DFT results

| compound | symmetry | system | functional | shortest S-W distance [Å] | distance of S from the nearest ideal W site [Å] |
|---|---|---|---|---|---|
| cubic wolfram | Im-3m | S_i, most favorable position, S 6-fold coordinated by W | r2SCAN | 2.12 | 1.59 |